With rev-vdW-DF2, we obtain for the reaction SiI2OH* → SiIOH* + I* on Si-terminated tetragonal MoSi2(112) a Si-I separation at the saddle point for the dissociating bond of 2.88 Å, a magnitude of the TS imaginary frequency with the slab atoms held fixed of 7 cm-1, a net adsorbate charge at the transition state from Bader analysis of -0.35 e and a ΔZPE‡ (forward) of 0.01 eV.